DFT results

formula; symmetry; system; theory; result
Ba2AlRuO6; R-3m, no. 166; calculated at 300 K; r2SCAN; "lattice contribution to the thermal conductivity parallel to a 4.7 W/m-K; lattice thermal conductivity along the b axis 4.7 W/m-K; κph ∥ c 5.9 W/m-K"
MgTiN2; R-3m, no. 166; -; HSE06 + SOC; "ratio of electrical conductivity to relaxation time at 600 K without doping 3.7e-05 ×10¹⁸ per Ω m s; ratio of electrical conductivity to relaxation time at 900 K without doping 0.0045 ×10¹⁸ per Ω m s"